We ran HSE06 on r2SCAN geometries on Fe substituting for Ga at the As core of the full 60° dislocation in gallium arsenide (GaAs) (F-43m, #216) (Burgers vector 1/2⟨110⟩, line along ⟨110⟩, glide plane (111), core structure: glide set, with a 5/7 ring and a single period, one defect per 16.0 Å of line) (remark: not checked against measurements; includes the potential of a charged line, which depends on the cell) and found that its Fermi level above the bulk VBM at which the defect at the core changes between charge states +1 and -1 is 0.62 eV.